Q: What does harmonic transition-state theory on r2SCAN+rVV10//rev-vdW-DF2 give for the loss of one Br atom from adsorbed MoBr$_2$ to the Mo(111) surface, leaving MoBr* and Br* (remark: the same calculation in rev-vdW-DF2 missed its lab check on barriers; the saddle is mainly another motion than the bond's breaking)?
A: The log10 of the forward rate constant in s⁻¹ (200 °C) is 10.7, the log10 of the forward rate constant in s⁻¹ (300 °C) is 11.1, the log10 of the forward rate constant in s⁻¹ (400 °C) is 11.3 and the log10 of the backward rate constant in s⁻¹ (300 °C, per site at unit coverages) is 9.0.

Task: estimate the harmonic transition-state theory on rev-vdW-DF2 result for the loss of one H atom from adsorbed CH$_2$CH to the Ru(0001) surface, leaving CH$_2$C* and H* (remark: this method missed its lab check on barriers).
Answer: log10 of the forward rate constant in s⁻¹ (200 °C) 12.7, log10 of the forward rate constant in s⁻¹ (300 °C) 12.8, log10 of the forward rate constant in s⁻¹ (400 °C) 12.9 and log10 of the backward rate constant in s⁻¹ (300 °C, per site at unit coverages) 7.7